Experimentally, ZnS (sphalerite, F-43m) at ambient pressure has a bulk modulus of 77.1 GPa (298 K, adiabatic, from single-crystal constants). When zinc-blende ZnS in F-43m, cubic (5 GPa) is calculated with PET-OMAD-S (machine-learned potential), the bulk modulus B is 98 GPa.